Calculated properties

NaBaAuSnS₄ in I4̄
functional: r²SCAN+rVV10
absolute value of the nuclear quadrupole coupling constant of barium: 15.3 MHz
highest Ba NQR frequency: 7.65 MHz
EFG V_zz (Sn): 2.00 ×10²¹ V/m²
quadrupole asymmetry parameter for tin: 0.00
EFG V_zz (S): 12.0 ×10²¹ V/m²
quadrupole asymmetry parameter for sulfur: 0.54